Calculated properties

When the reaction Ru(cymene)(tmm)* → Ru(CH2C(CH)CH2)(cymene)* + H* on Ru(0001) precovered with 5.0 O per nm² (1.59 nm² cell, cymene: p-cymene, tmm: trimethylenemethane) is calculated with harmonic transition-state theory on r2SCAN+rVV10//rev-vdW-DF2 (remark: the same calculation in rev-vdW-DF2 missed its lab check on clean surfaces' barriers; the barrier may be too low, as DFT didn't follow the whole path; any barrier to entering the layer is left out; may be too fast, as any rise to the separated fragments isn't counted), the decadic logarithm of the reactive sticking coefficient at 300 °C in the absence of blocking by the layer is 0.0.
We ran harmonic transition-state theory on RPBE//rev-vdW-DF2 on the reaction CH3CH(CH3)OH* → CH3C(CH3)OH* + H* on Mo(110) precovered with 1.1 PhMe per nm² (1.75 nm² cell) (remark: any barrier to entering the layer is left out; may be too fast, as any rise to the separated fragments isn't counted) and found that its decadic logarithm of the reactive sticking coefficient at 300 °C in the absence of blocking by the layer is -13.1.